DFT results

## cubic MnMoV₂ (110) surface (space group Fm3̄m), 6.2 Å film
PBEsol+SOC results
density of states within about 0.2 eV of the Fermi level: 1.170 states/eV per atom
largest spin moment on one atom: 1.633 μB
largest orbital moment on one atom, in size: 0.009 μB

## tetragonal CoMnTe₂ (space group P4̄m2), two-dimensional crystal, 3 layers
rVV10 results
density of states within about 0.2 eV of the Fermi level: 0.790 states/eV per atom
spin polarisation near the Fermi level: -1.45 %

## rhombohedral NiPtO₂ (space group R3̄m)
HSE06 results
remark: not the ground state
density of states within about 0.2 eV of the Fermi level: 0.314 states/eV per atom
spin polarisation near the Fermi level: 80.93 %
largest spin moment on one atom: 1.337 μB

## Y2Ga2Se (space group R-3m)
WC results
density of states within about 0.2 eV of the Fermi level: 0.247 states/eV per atom

## MnIr3 (space group P-6m2), (11-20) surface, 4.0 Å film
LDA results
density of states within about 0.2 eV of the Fermi level: 1.410 states/eV per atom
spin polarisation near the Fermi level: 1.74 %
largest spin moment on one atom: 2.205 μB

## Sc4AgZn2Al (space group R-3m)
r2SCAN+SOC results
density of states within about 0.2 eV of the Fermi level: 0.653 states/eV per atom

## rhombohedral CrLaAs₂ (112̄0) surface (space group R3̄m), 4.0 Å film
WC results
density of states within about 0.2 eV of the Fermi level: 0.525 states/eV per atom
spin polarisation near the Fermi level: 99.77 %
largest spin moment on one atom: 3.356 μB

## Sr2Cu (space group Pnma), (010) surface, 6.4 Å film
HSE06 results
remark: doubtful
density of states within about 0.2 eV of the Fermi level: 0.577 states/eV per atom

## rhombohedral ZnNiPdSr (112̄0) surface (space group R3m), 6.4 Å film
N12 results
density of states within about 0.2 eV of the Fermi level: 0.615 states/eV per atom

## trigonal InBSb₂ (space group P3m1)
r2SCAN results
density of states within about 0.2 eV of the Fermi level: 0.203 states/eV per atom
mean Fermi velocity: 4.392 10⁵ m/s

## CaRhZn (space group Pnma), (010) surface, 8.7 Å film
r2SCAN+SOC results
density of states within about 0.2 eV of the Fermi level: 0.374 states/eV per atom

## tetragonal NiCuLaGe₂ (100) surface (space group P4/nmm), 4.2 Å film
LDA results
density of states within about 0.2 eV of the Fermi level: 0.517 states/eV per atom

## tetragonal ZnScMg₂ (space group I4/mmm)
LDA results
density of states within about 0.2 eV of the Fermi level: 0.459 states/eV per atom

## PdGaAl (space group I4mm), (100) surface, 6.7 Å film
HISS results
density of states within about 0.2 eV of the Fermi level: 0.348 states/eV per atom

## Rh₂Cr, (010)-cut slab, about 14 Å thick ({10-10} on the underlying hexagonal axes), with Ir for the outermost Rh
HSE06 results
density of states within about 0.2 eV of the Fermi level: 0.894 states/eV per atom

## tetragonal ZnCo₃ (110) surface (space group P4/mmm), 5.3 Å film
r2SCAN results
density of states within about 0.2 eV of the Fermi level: 0.697 states/eV per atom
largest spin moment on one atom: 2.002 μB